Computed values

At the PBEsol level, Ga on Ni's site in B2 NiAl (Pm-3m) (remark: not checked against measurements) shows an Ω_rel of 6.6 Å^3, a rate of change of formation energy with (001) in-plane biaxial tensile strain of -49 meV/% and a formation energy change per unit tensile strain under [100] uniaxial stress of -15 meV/%.
According to PBEsol, Zn in an interstitial position (Zn_i) in 4H-carborundum (at the lowest point of the migration energy curve) (remark: not checked against measurements) has a defect relaxation volume in charge state +2 at EF = E_VBM of 12.4 Å^3 and a relaxation volume for q = +2, EF at the CBM of 12.8 Å^3.
According to r²SCAN, interstitial O in Al3Nb (I4/mmm) (D022 structure) has a relaxation volume in a 256-site supercell of 6.7 Å^3, a minimum interatomic distance between the defect atom and Al of 1.98 Å and a Bader charge of the O defect atom of -1.94 e.
According to r²SCAN, a substitutional vanadium impurity at the B site in c-boron nitride (most stable geometry for each charge state) (remark: not checked against measurements) has a defect relaxation volume for q = 0 of 11.0 Å^3, a strain derivative of the formation energy in charge state 0 under tensile biaxial strain in the (001) plane of -424 meV/% and a slope of defect formation energy vs. axial tensile strain, uniaxial stress in the [110] direction, q = 0 of -213 meV/%.
At the PBEsol level, He in an interstitial position (He_i) in zinc-blende SiGe (atomically ordered alloy, minimum-energy site along the migration pathway) (remark: a rival form or path lies close; not checked against measurements) shows a defect relaxation volume for q = 0 of 4.1 Å^3.
At the PBEsol level, Mg on Ti's site next to a vacancy of Ti in α-Ti (P63/mmc) (in the lowest form on its migration path) (remark: a rival form or path lies close; this method missed its lab check) shows an Ω_rel of -3.3 Å^3.
At the PBEsol level, a substitutional Ru atom (RuTa) in bcc elemental tantalum (remark: this method missed its lab check) shows an Ω_rel of -5.2 Å^3, a rate of change of formation energy with (110) in-plane biaxial tensile strain of 64 meV/% and a formation energy change per unit tensile strain under [100] uniaxial stress of 18 meV/%.
According to PBEsol, a substitutional Ag atom (AgNi) in fcc nickel (remark: the same calculation in RPBE missed its lab check) has an Ω_rel of 6.4 Å^3, a rate of change of formation energy with (111) in-plane biaxial tensile strain of -128 meV/% and a formation energy change per unit tensile strain under [100] uniaxial stress of -25 meV/%.
At the HSE06 level, a Ga–B defect pair (GaSi–BSi) in diamond cubic elemental silicon (most stable geometry for each charge state) shows a defect relaxation volume in charge state -1 at EF = E_VBM of -12.8 Å^3, a relaxation volume for q = -1, EF at the CBM of -9.9 Å^3, a ∂E^f/∂ε_biax, (001) plane, tensile ε > 0, q = -1, EF = VBM of 98 meV/%, a strain sensitivity of the defect formation energy under [110] uniaxial tensile stress, signed minimum over orientations (q = -1, Fermi level at VBM) of 28 meV/% and a max ∂E_form/∂ε for [110] uniaxial stress, tension positive, maximum taken over orientations, charge state q = -1, εF = VBM of 64 meV/%.
At the DD-r2SCAN level, Zn on Al's site in wurtzite AlN (P63mc) (in its lowest form at each charge) (remark: not checked against measurements) shows a defect relaxation volume in charge state +1 at EF = E_VBM of 4.9 Å^3, a relaxation volume for q = +1, EF at the CBM of 11.9 Å^3, a ∂E^f/∂ε_biax, (001) plane, tensile ε > 0, q = +1, EF = VBM of -23 meV/%, a strain sensitivity of the defect formation energy under [100] uniaxial tensile stress, signed minimum over orientations (q = +1, Fermi level at VBM) of -47 meV/% and a max ∂E_form/∂ε for [100] uniaxial stress, tension positive, maximum taken over orientations, charge state q = +1, εF = VBM of 11 meV/%.
According to DD-r2SCAN, a substitutional Ir impurity at the Hf site (IrHf) in baddeleyite-type hafnium(IV) oxide (most stable geometry for each charge state) (remark: not checked against measurements) has a defect relaxation volume for q = 0 of -0.9 Å^3.
At the r²SCAN level, O migration by the interstitial mechanism in IrSi (Pnma) (at the highest saddle for diffusion along [010], O next to 3 Si and 1 Ir, host Si displaced off the lattice sites) (remark: rough, from a coarse k-mesh) shows an Ω_rel of 8.4 Å^3.